DFT results

According to vdW-DF-cx, Cu2BiO4 (space group I41/a) has a net magnetization of 0.0 μB/atom.
At the DFT-PBEsol level, antimony on a lattice site (Sb_Al) in Al (space group No. 139) (1 in every 36 substituted) shows a substitution energy E_sub of 0.8 eV.
According to DFT-HSE06, a (101̄0)-oriented surface of CoFe₂ (space group No. 164) (slab thickness = 3.4 Å) (remark: doubtful: it includes the strain energy of another functional's geometry) has a surface energy of 2.6 J/m2.
According to HISS, CaGe₂MnO₇ (space group No. 5) has a theoretical widest DOS gap near the Fermi level EF of 3.612 eV, a theoretical ε(lowest unoccupied) − ε(highest occupied) of 3.612 eV and a maximum atom-resolved spin moment of 2.741 μB.
According to r2SCAN-L, the neutral tantalum vacancy (V_Ta) (next to 6 Se) in Se₂TaTe₂W (space group No. 156) (36-atom simulation cell) (remark: doubtful: the cells may differ in a second way, such as a distortion that only some of them made, so their differences needn't come from the stated change) has a density of states N(E) averaged over approximately EF ± 0.4 eV of 0.401 states/eV per atom.
According to HISS, a neutral F interstitial in Rb2NiF5 (space group P4/mmm) (32-atom cell) has a theoretical widest DOS gap near the Fermi level EF of 3.470 eV, a theoretical ε(lowest unoccupied) − ε(highest occupied) of 0.419 eV, a M_tot per cell of 3 μB and a maximum atom-resolved spin moment of 0.961 μB.
At the BEEF-vdW level, a thin film exposing the (110) face of Nb₄PtTa₅ (~9 Å thick ({110} of the parent cubic lattice), outermost Nb replaced by Hf) shows a density of states N(E) averaged over approximately EF ± 0.2 eV of 1.296 states/eV per atom.
According to DFT-r2SCAN, Cd3ZnS4 (space group Cm) has a theoretical Eg of 1.7 eV.
According to HSEsol+SOC, a (112̄0)-oriented surface of GaNiV (space group No. 194) (slab thickness = 4.1 Å) (remark: doubtful: it includes the strain energy of another functional's geometry) has a surface energy of 2.0 J/m2.
According to DFT-r2SCAN, a (112̄0)-oriented surface of CaSn₂ (space group No. 166) (slab thickness = 11.1 Å) has a surface energy of 0.8 J/m2.
According to DFT-HSE06, the neutral silver self-interstitial (Agᵢ) in AgCa₂Cl₆Li (space group No. 146) (30-atom simulation cell) (remark: doubtful) has a M_tot per cell of 0.500 μB and a maximum atom-resolved spin moment of 0.150 μB.
According to PET-OMat-S (machine-learned potential), Al₂Ni₂Zn (space group No. 164) (remark: without LO-TO splitting) has a highest Γ-point phonon frequency of 365 1/cm.
According to optB86b-vdW, AlCu₂Ga₂Sc (space group No. 66) (remark: doubtful: it includes the strain energy of another functional's geometry) has an energy relative to the composition-weighted average of ScCu₂Al₃ and ScCu₂Ga₃ in their P6/mmm forms of -12.45 meV/atom.
At the optB88-vdW level, a (010)-oriented surface of Ir₃Zn₇ (space group No. 12) (slab thickness = 7.7 Å) shows an E_vac − EF of 4.7 eV.
At the DFT-HSE06 level, P substituting for V in tetragonal zircon BiVO4 (space group I41/amd) (12.5% P) shows a theoretical widest DOS gap near the Fermi level EF of 4.103 eV and a theoretical ε(lowest unoccupied) − ε(highest occupied) of 4.103 eV.
At the GW (G0W0@PBE) level, neutral antisite calcium on the magnesium sublattice (Ca_Mg) (site 2 of 3) in CaMg₅Se₆ (space group No. 12) (36-atom simulation cell) shows a theoretical widest DOS gap near the Fermi level EF of 3.353 eV and a theoretical ε(lowest unoccupied) − ε(highest occupied) of 3.353 eV.